HSE12s predicts that the (112̄0) surface plane of NiAs-type magnesium telluride [P6₃/mmc, #194] (10.5 Å film) has a calculated band gap of 1.7 eV. As measured, bulk MgTe (phase not stated) has a band gap of 3.6 eV.
hybrid DFT (HSE06) gives Sr4HfTiO8 [Cmmm] a calculated band gap of 4.2 eV.
hybrid DFT (HSE06) predicts that the (101̄0) surface plane of ScPtSn [P6₃mc, #186] (7.8 Å film) has a calculated band gap of 0.0 eV.
HISS predicts that the (112̄0) surface plane of Nb₄SnC₂S [P6̄m2, #187] (8.1 Å film) has a calculated band gap of 0.0 eV.
vdW-DF3-opt2 predicts that RbSnCl3 [P21/m] has a calculated band gap of 3.1 eV.
N12-SX predicts that radium oxide (RaO) [Fm3̄m, #225] has a calculated band gap of 3.2 eV.
mBEEF gives the (110) surface plane of TiIr₂In [P4/mmm, #123] (8.4 Å film) a calculated band gap of 0.0 eV.
hybrid DFT (HSE06) gives MnPt₄Ni₅ [P4/m, #83] a calculated band gap of 0.0 eV.
hybrid DFT (HSE06) gives Zr₄VIrGa₂ [I4/mmm, #139] a calculated band gap of 0.0 eV.
sX-LDA gives Al₃As₂Sb [Pmn2₁, #31] a calculated band gap of 1.0 eV.
hybrid DFT (HSE06) gives YbRu2Si2 [I4/mmm] a calculated band gap of 0.0 eV.
hybrid DFT (HSE06) predicts that the (112̄0) surface plane of Sc₂Pd₃Sn₂ [R3m, #160] (4.5 Å film) has a calculated band gap of 0.0 eV.
TASK predicts that KNaCdPbS₄ [C2, #5] has a calculated band gap of 2.3 eV.
DFT (r2SCAN) predicts that the (100) surface of ScCoBN [P4/nmm] (8.2 Å film) has a calculated band gap of 0.0 eV.
hybrid DFT (HSE06) gives a (001) film of Co2PtNi2 (about 8 Å thick ({110} on the underlying tetragonal axes), with Mn for the outermost Co) a calculated band gap of 0.0 eV.
DFT (PBEsol) predicts that the (112̄0) surface plane of MgSc₄AgZn₂ [R3̄m, #166] (9.6 Å film) has a calculated band gap of 0.0 eV.
vdW-DF-C09 predicts that the (010) surface plane of HfCoSi [Pnma, #62] (5.7 Å film) has a calculated band gap of 0.0 eV.
HISS predicts that a thin (101̄0)-oriented layer of YNb₂B₆ (about 14 Å thick ({11-20} on the underlying hexagonal axes)) has a calculated band gap of 0.0 eV.
HSE12s gives the (010) surface of Sc5Se4S [Immm] (8.0 Å film) a calculated band gap of 0.0 eV.
DFT (LDA) predicts that the (010) surface plane of strontium metasilicate (SrSiO₃) [Pna2₁, #33] (11.3 Å film) has a calculated band gap of 4.0 eV.
DFT (PBEsol) predicts that ordered Ta₀.₅Nb₀.₅As₂ [P2/m, #10] has a calculated band gap of 0.0 eV.
hybrid DFT (HSE06) gives the (100) surface plane of MgNiP [P4/nmm, #129] (9.4 Å film) a calculated band gap of 0.0 eV.
HISS predicts that the (112̄0) surface plane of RbCdInCl₆ [P312, #149] (6.7 Å film) has a calculated band gap of 5.5 eV.
HSEsol gives the (110) surface plane of Ta₃Ni₂ [I4/mmm, #139] (4.5 Å film) a calculated band gap of 0.0 eV.